Computed values

[RPBE//rev-vdW-DF2] the reaction CCHCHCC* → CHCC* + CHC* on Ru(10-15): activation energy from the adsorbed reactant = 1.05 eV
[rev-vdW-DF2] B–O bond scission of BO* to B* + O* over Mo(321) (remark: this method missed its lab check): activation energy from the adsorbed reactant = 0.87 eV